First-principles data

- orthorhombic Al7N2P3As2 (space group Imm2, no. 44), +3% uniaxial strain along [001], other dimensions held: DFT-PBEsol mean nearest-neighbour distance 2.231 Å, distance from nitrogen to the closest atom in its first coordination shell 2.042 Å, maximum distance from N to its first-shell neighbors 2.055 Å
- monoclinic HfNbTi2O8 (space group Pm, no. 6), +3.6% shear strain between [100] and [010]: DFT-PBE mean nearest-neighbour distance 1.986 Å, distance from niobium to the closest atom in its first coordination shell 1.958 Å, maximum distance from Nb to its first-shell neighbors 2.068 Å
- tetragonal ZrSnTe (space group P4/nmm, no. 129), on the lattice of ZrGeTe: DFT-PBE mean nearest-neighbour distance 2.881 Å, mean distance between the tin site and the 8 closest atoms 2.882 Å
- WHfCSi (space group R3m), on the lattice of WTiCSi: DFT-r2SCAN mean nearest-neighbour distance 2.240 Å, mean distance between the hafnium site and the 3 closest atoms 2.186 Å
- VFeCl6, sheet, on the lattice of VFeBr6: DFT-PBEsol mean nearest-neighbour distance 2.347 Å, height difference Δz between the highest and lowest atoms 2.650 Å, mean distance between the chlorine site and the 2 closest atoms 2.374 Å
- WMoS4, sheet, +1% biaxial strain in its plane: DFT-r2SCAN mean nearest-neighbour distance 2.413 Å, height difference Δz between the highest and lowest atoms 3.096 Å, distance from tungsten to the closest atom in its first coordination shell 2.407 Å, maximum distance from W to its first-shell neighbors 2.418 Å
- monoclinic PbSi5N8 (space group Pm, no. 6), on the lattice of GeSi5N8: DFT-PBEsol mean nearest-neighbour distance 1.746 Å, mean distance between the lead site and the 4 closest atoms 2.066 Å
- hexagonal TiSiC2 (space group P6_3mc, no. 186), on the lattice of NbSiC2: DFT-PBE mean nearest-neighbour distance 1.975 Å, mean distance between the titanium site and the 4 closest atoms 2.063 Å
- monoclinic PdRu3Ge2Si2 (space group Pm, no. 6), on the lattice of PdNi3Ge2Si2: DFT-PBE mean nearest-neighbour distance 2.400 Å, mean distance between the ruthenium site and the 10 closest atoms 2.588 Å
- NiHg (space group P4/mmm), on the lattice of PdHg: DFT-PBE mean nearest-neighbour distance 2.896 Å, mean distance between the nickel site and the 12 closest atoms 2.959 Å
- Sc4InN5 (space group R-3m), +1% uniaxial strain along [11-20], other dimensions held: DFT (LDA) mean nearest-neighbour distance 2.227 Å, distance from scandium to the closest atom in its first coordination shell 2.207 Å, maximum distance from Sc to its first-shell neighbors 2.247 Å
- orthorhombic germanium diselenide (space group Fdd2, no. 43), +2.25% biaxial strain in the (001) plane, other dimensions held: DFT-PBE mean nearest-neighbour distance 2.404 Å, distance from germanium to the closest atom in its first coordination shell 2.402 Å, maximum distance from Ge to its first-shell neighbors 2.416 Å
- fluorite-type SrCl2 (space group Fm-3m), +2.25% shear strain between [110] and [001]: DFT-PBE mean nearest-neighbour distance 3.027 Å, distance from strontium to the closest atom in its first coordination shell 3.027 Å, maximum distance from Sr to its first-shell neighbors 3.073 Å
- orthorhombic HfTi3Si4 (space group Pmmm, no. 47), +1% biaxial strain in the (001) plane, other dimensions held: DFT-PBE mean nearest-neighbour distance 2.658 Å, distance from hafnium to the closest atom in its first coordination shell 2.728 Å, maximum distance from Hf to its first-shell neighbors 2.930 Å
- cubic bismuth orthosilicate (space group I-43d, no. 220), +1.6% uniaxial strain along [001], other dimensions held: DFT-PBEsol mean nearest-neighbour distance 1.758 Å, distance from bismuth to the closest atom in its first coordination shell 2.186 Å, maximum distance from Bi to its first-shell neighbors 2.199 Å
- bismuth sulfide, sheet: DFT-PBEsol mean nearest-neighbour distance 2.765 Å, height difference Δz between the highest and lowest atoms 6.597 Å, a-axis length 3.985 Å, average first-shell bond length around the S site 2.836 Å
- monoclinic barium bismuthate (space group C2/m, no. 12), +3% biaxial strain in the (100) plane, other dimensions held: DFT-PBE mean nearest-neighbour distance 2.327 Å, distance from oxygen to the closest atom in its first coordination shell 2.171 Å, maximum distance from O to its first-shell neighbors 2.391 Å
- GeSb2Se2Te2, sheet, +2% uniaxial strain in its plane, at right angles to a shortest lattice vector: rVV10 mean nearest-neighbour distance 2.904 Å, height difference Δz between the highest and lowest atoms 10.95 Å, distance from tellurium to the closest atom in its first coordination shell 3.017 Å, maximum distance from Te to its first-shell neighbors 3.220 Å, in-plane strain perpendicular to the loading direction -0.579 %
- orthorhombic ZrTiSi2 (space group Pmmn, no. 59), on the lattice of ZrTiGe2: DFT-PBEsol mean nearest-neighbour distance 2.647 Å, mean distance between the silicon site and the 8 closest atoms 2.712 Å
- MnBiSbTe4, sheet, +1.2% biaxial strain in its plane: DFT-PBE mean nearest-neighbour distance 2.985 Å, height difference Δz between the highest and lowest atoms 10.64 Å, distance from bismuth to the closest atom in its first coordination shell 3.052 Å, maximum distance from Bi to its first-shell neighbors 3.320 Å
- hexagonal CaPt5 (space group P6/mmm, no. 191), on the lattice of BaPt5: DFT-PBEsol mean nearest-neighbour distance 2.763 Å, mean distance between the calcium site and the 18 closest atoms 3.400 Å
- ScZr3Si4 (space group Imm2), +3% biaxial strain in the (001) plane, other dimensions held: DFT-PBE mean nearest-neighbour distance 2.641 Å, distance from scandium to the closest atom in its first coordination shell 2.759 Å, maximum distance from Sc to its first-shell neighbors 2.975 Å
- RuCoNi (space group I4mm), on the lattice of FeCoNi: DFT-PBE mean nearest-neighbour distance 2.477 Å, mean distance between the ruthenium site and the 12 closest atoms 2.529 Å
- C54 titanium disilicide (space group Fddd, no. 70), +2% uniaxial strain along [001], other dimensions held: DFT-PBEsol mean nearest-neighbour distance 2.561 Å, distance from titanium to the closest atom in its first coordination shell 2.576 Å, maximum distance from Ti to its first-shell neighbors 2.760 Å
- GeSb2STe3, sheet, +3% uniaxial strain in its plane, at right angles to a shortest lattice vector: DFT-r2SCAN mean nearest-neighbour distance 2.832 Å, height difference Δz between the highest and lowest atoms 10.85 Å, distance from sulfur to the closest atom in its first coordination shell 2.622 Å, maximum distance from S to its first-shell neighbors 2.915 Å, in-plane strain perpendicular to the loading direction -1.212 %
- HfCoNiSi2 (space group I-4m2), +1.5% biaxial strain in the (100) plane, other dimensions held: DFT-PBEsol mean nearest-neighbour distance 2.376 Å, distance from cobalt to the closest atom in its first coordination shell 2.251 Å, maximum distance from Co to its first-shell neighbors 2.258 Å
- Pb4SnSe5 (space group I4/mmm), +2.25% shear strain between [100] and [001]: DFT (LDA) mean nearest-neighbour distance 2.988 Å, distance from tin to the closest atom in its first coordination shell 2.946 Å, maximum distance from Sn to its first-shell neighbors 3.008 Å
- orthorhombic W3MoS6Se2 (space group Imm2, no. 44), +2% biaxial strain in the (010) plane, other dimensions held: PBE+D3(BJ) mean nearest-neighbour distance 2.439 Å, distance from sulfur to the closest atom in its first coordination shell 2.412 Å, maximum distance from S to its first-shell neighbors 2.429 Å
- tetragonal BaFe2HfO6 (space group P4/mmm, no. 123), on the lattice of BaAl2HfO6: DFT-PBEsol mean nearest-neighbour distance 2.002 Å, mean distance between the iron site and the 6 closest atoms 1.886 Å
- trigonal MoSSe (space group P-3m1, no. 164), on the lattice of HfSSe: rev-vdW-DF2 mean nearest-neighbour distance 2.538 Å, mean distance between the molybdenum site and the 6 closest atoms 2.563 Å
- Ta5Nb5N12 (space group P321), on the lattice of Ta5V5N12: DFT-PBEsol mean nearest-neighbour distance 2.070 Å, mean distance between the niobium site and the 6 closest atoms 2.099 Å
- tetragonal MnCo7 (space group P4/mmm, no. 123), +3% biaxial strain in the (001) plane, other dimensions held: DFT-PBEsol mean nearest-neighbour distance 2.452 Å, distance from cobalt to the closest atom in its first coordination shell 2.447 Å, maximum distance from Co to its first-shell neighbors 2.467 Å